First-principles data

Formula	Space group	Theory	B$_{0}$ [GPa]
Fe$_{3}$PtNi$_{2}$	Cmmm	SevenNet-0 (machine-learned potential)	159